BiLa4SbO4 (P4/nmm), superlattice with a 2 + 2 repeat by DFT (PBEsol) → formation energy -2.76 eV per atom
AlBN2 (P3m1) by PET-OMAD-S (machine-learned potential) → formation energy -1.06 eV per atom
Ga2InAlSbAs3 (R3m), superlattice with a 1 + 1 repeat by PBE+D3(BJ) (remark: doubtful: it includes the strain energy of another functional's geometry) → formation energy -0.18 eV per atom
cadmium chloride, two-dimensional (2D) nanosheet by r²SCAN+rVV10 (remark: doubtful: it includes the strain energy of another functional's geometry) → formation energy -1.34 eV per atom
ZrTiSiGe (Pm) by PET-OMAD-S (machine-learned potential) → formation energy -0.86 eV per atom
PtPdCs4C4 (P-3m1), superlattice with a 2 + 2 repeat by DFT-LDA (remark: doubtful: it includes the strain energy of another functional's geometry) → formation energy 0.02 eV per atom
SnZrS2Se2 (P222_1), superlattice with a 2 + 2 repeat by DFT-LDA (remark: doubtful: it includes the strain energy of another functional's geometry) → formation energy -0.69 eV per atom
germanium diselenide, two-dimensional (2D) nanosheet by PBE+D3(BJ) → formation energy -0.08 eV per atom
NiCoLaGe2 (P4/nmm), superlattice with a 1 + 1 repeat by DFT-LDA (remark: doubtful: it includes the strain energy of another functional's geometry) → formation energy -0.66 eV per atom
NiAuMg2 (P4/mmm) by MACE-MPA-0 (machine-learned potential) → formation energy -0.35 eV per atom
Lu2CsCAs (P4mm) by DFT (PBE) (remark: doubtful: it includes the strain energy of another functional's geometry) → formation energy -0.37 eV per atom
Pd2AuAgLi2O4 (Pmm2), superlattice with a 2 + 2 repeat by DFT-LDA (remark: doubtful: it includes the strain energy of another functional's geometry) → formation energy -0.87 eV per atom
NbTaN2 (P-6m2) by DFT (PBEsol) → formation energy -1.37 eV per atom
Ru2TaTi (P4/mmm) by MACE-MPA-0 (machine-learned potential) → formation energy -0.56 eV per atom
Si3Ge3Sn2 (Pm), superlattice with a 1 + 1 repeat by MACE-MPA-0 (machine-learned potential) → formation energy 0.09 eV per atom
In4Ga2Sb3As3 (Pmn21), 2 + 2 superlattice by PET-OMat-S (machine-learned potential) → formation energy -0.17 eV per atom
Co2NiIrAl4 (P4/mmm), 2 + 2 superlattice by DFT (PBEsol) → formation energy -0.70 eV per atom
FePdPt2 (P4/mmm) by DFT-LDA (remark: doubtful: it includes the strain energy of another functional's geometry) → formation energy -0.10 eV per atom
Hf2CN (P-6m2) by PET-MAD-S 1.6 (machine-learned potential) → formation energy -1.41 eV per atom
Sn2S3Se (P3m1) by PBE+D3(BJ) → formation energy -0.48 eV per atom
Ca2Sr2As2O (I4/mmm), superlattice with a 1 + 1 repeat by DFT (PBEsol) → formation energy -1.59 eV per atom
WMoN2 (P3m1), superlattice with a 2 + 2 repeat by SevenNet-0 (machine-learned potential) → formation energy -0.34 eV per atom
Nb2TiTaC2 (P3m1), superlattice with a 1 + 1 repeat by DFT (PBE) → formation energy -0.60 eV per atom
VTiNb2Si4 (Pmm2) by DFT (PBEsol) → formation energy -0.44 eV per atom